Within r2SCAN+rVV10, La₅P₄S (space group I4/mmm, No. 139) is found to have an average Bader volume of La of 22.4 Å^3, an average Bader volume of P of 32.5 Å^3 and an average Bader volume of S of 29.7 Å^3. Within r2SCAN+rVV10, ordered LaSe₀.₅S₀.₅ (space group R3̄m, No. 166) is found to have an average Bader volume of La of 23.1 Å^3, an average Bader volume of Se of 32.7 Å^3 and an average Bader volume of S of 27.9 Å^3. Within r2SCAN+rVV10, CuC3N2H4Cl3 (space group P-1) is found to have an average Bader volume of Cu of 11.2 Å^3, an average Bader volume of C of 9.8 Å^3, an average Bader volume of N of 12.6 Å^3, an average Bader volume of H of 3.5 Å^3 and an average Bader volume of Cl of 27.9 Å^3. Within r2SCAN+U, CoZnCa₄Si₄O₁₄ (space group P4̄, No. 81) is found to have an average Bader volume of Ca of 12.5 Å^3, an average Bader volume of Zn of 10.0 Å^3, an average Bader volume of Co of 10.7 Å^3, an average Bader volume of Si of 2.9 Å^3 and an average Bader volume of O of 16.0 Å^3. Within r2SCAN+rVV10, TlICl₅ (space group C2/c, No. 15) is found to have an average Bader volume of Tl of 23.5 Å^3, an average Bader volume of I of 27.7 Å^3 and an average Bader volume of Cl of 31.3 Å^3. Within DFT (r2SCAN), V2MoRu (space group P4/mmm) is found to have an average Bader volume of V of 9.9 Å^3, an average Bader volume of Mo of 16.7 Å^3 and an average Bader volume of Ru of 18.6 Å^3. Within r2SCAN+rVV10, the rubidium potassium hydride Rb₅KH₆ (space group C2/m, No. 12) is found to have an average Bader volume of Rb of 31.6 Å^3, an average Bader volume of K of 24.8 Å^3 and an average Bader volume of H of 20.8 Å^3. C₈H₆N₄O₂ (space group P2₁/c, No. 14) was studied in r2SCAN+rVV10, where its average Bader volume of C equals 9.3 Å^3, its average Bader volume of H equals 5.1 Å^3, its average Bader volume of O equals 17.1 Å^3 and its average Bader volume of N equals 12.3 Å^3. Within r2SCAN+rVV10, C12H8Br2N2O2Os (space group Pc) is found to have an average Bader volume of N of 11.9 Å^3, an average Bader volume of H of 6.2 Å^3, an average Bader volume of Os of 14.4 Å^3, an average Bader volume of C of 10.6 Å^3, an average Bader volume of O of 20.6 Å^3 and an average Bader volume of Br of 38.9 Å^3. AuCu₂SiS₄ (space group I4̄2m, No. 121) was studied in DFT (r2SCAN), where its average Bader volume of Cu equals 13.2 Å^3, its average Bader volume of Au equals 23.0 Å^3, its average Bader volume of Si equals 6.0 Å^3 and its average Bader volume of S equals 23.2 Å^3. Li₄O₃H₃I (space group P2₁/m, No. 11) was studied in DFT (r2SCAN), where its average Bader volume of Li equals 3.3 Å^3, its average Bader volume of O equals 21.0 Å^3, its average Bader volume of H equals 3.4 Å^3 and its average Bader volume of I equals 59.1 Å^3. the copper ruthenium fluoride CuRuF₅ (space group Imm2, No. 44) was studied in DFT (r2SCAN), where its average Bader volume of Cu equals 11.6 Å^3, its average Bader volume of Ru equals 11.4 Å^3 and its average Bader volume of F equals 14.6 Å^3. Within r2SCAN+U, CoCaP₂O₇ (space group P2₁/c, No. 14) is found to have an average Bader volume of Ca of 12.3 Å^3, an average Bader volume of Co of 10.3 Å^3, an average Bader volume of P of 2.7 Å^3 and an average Bader volume of O of 14.9 Å^3. Within DFT (r2SCAN), CsVO₉S₂ (space group P2₁/c, No. 14) is found to have an average Bader volume of Cs of 37.3 Å^3, an average Bader volume of V of 6.6 Å^3, an average Bader volume of S of 3.6 Å^3 and an average Bader volume of O of 16.3 Å^3. Within r2SCAN+rVV10, AgBa₇Sb₂O₂ (space group I4/mmm, No. 139) is found to have an average Bader volume of Ba of 29.8 Å^3, an average Bader volume of Ag of 50.6 Å^3, an average Bader volume of Sb of 59.0 Å^3 and an average Bader volume of O of 16.5 Å^3. the cesium rhenium hydride Cs₂ReH₉ (space group P6̄2m, No. 189) was studied in DFT (r2SCAN), where its average Bader volume of Cs equals 40.4 Å^3, its average Bader volume of Re equals 13.5 Å^3 and its average Bader volume of H equals 10.0 Å^3.